Simulation summary

When a free-standing (101) film of 8 cation layers cut from polar orthorhombic (Pca21) Hf0.5Zr0.5O2 (polar axis c, Hf and Zr in alternate planes, with 1 × (O replaced by NH) on each face per 37 Å² cell) is calculated with r2SCAN+rVV10 (remark: not checked against measurements), the effective coordination number (ECoN) of cation layer 7 from the positive polar face is 6.3 and the effective coordination number (ECoN) of cation layer 8 from the positive polar face is 5.0.
We ran r2SCAN+rVV10 on an isolated slab of 8 cation layers cleaved from bulk Fm-3m fluorite CeO2 parallel to (110) (HF adsorbed on both faces, 2 per 42 Å² on each) (remark: not checked against measurements; sensitive to the arrangement of H) and found that its effective CN in cation plane 7, counted from the surface of higher vacuum energy is 7.9 and its effective CN in cation plane 8, counted from the surface of higher vacuum energy is 6.5.
We ran r2SCAN+rVV10 on an isolated slab with 8 metal-atom layers built from bulk ferroelectric Pca21 ZrO2 in the (101) orientation (polar axis c, with 1 × (O²⁻ added on the positive face and O²⁻ taken off on the negative face) per 37 Å² cell) (remark: not checked against measurements) and found that its effective coordination number (ECoN) of cation layer 7 from the positive polar face is 6.2 and its effective coordination number (ECoN) of cation layer 8 from the positive polar face is 4.5.
We ran r2SCAN+rVV10 on an isolated slab with 8 metal-atom layers built from bulk ferroelectric Pca21 HfO2 in the (011) orientation (Ps along c, 1×2 surface mesh, O²⁻ added to and removed from the positive and negative faces respectively, 1 each per 74 Å² cell) (remark: not checked against measurements) and found that its effective coordination number (ECoN) of cation layer 7 from the positive polar face is 6.4 and its effective coordination number (ECoN) of cation layer 8 from the positive polar face is 5.0.
We ran r2SCAN+rVV10 on a free-standing TiO2(001) thin film (rutile, P42/mnm, 10 cation layers) (-2% in-plane biaxial strain, unpassivated) (remark: not checked against measurements) and found that its effective CN in cation plane 7, counted from the surface of higher vacuum energy is 5.4, its effective CN in cation plane 8, counted from the surface of higher vacuum energy is 5.3, its effective CN in cation plane 9, counted from the surface of higher vacuum energy is 4.8 and its effective CN in cation plane 10, counted from the surface of higher vacuum energy is 3.9.
When a free-standing (100) film of 8 cation layers cut from rock salt (Fm-3m) MgO (2×2 cell, with 4 HF taken up on each face per 35 Å² cell) is calculated with r2SCAN+rVV10 (remark: not checked against measurements; it may have no barrier to the lower form; sensitive to the arrangement of H; only metastable), the effective CN in cation plane 7, counted from the surface of higher vacuum energy is 6.0 and the effective CN in cation plane 8, counted from the surface of higher vacuum energy is 5.4.
When a free-standing (0001) film of 10 cation layers cut from wurtzite (P63mc) ZnO (bare) is calculated with r2SCAN+rVV10 (remark: not checked against measurements; the relaxation didn't fully converge), the effective coordination number (ECoN) of cation layer 7 from the positive polar face is 4.0, the effective coordination number (ECoN) of cation layer 8 from the positive polar face is 4.0, the effective coordination number (ECoN) of cation layer 9 from the positive polar face is 3.9 and the effective coordination number (ECoN) of cation layer 10 from the positive polar face is 3.8.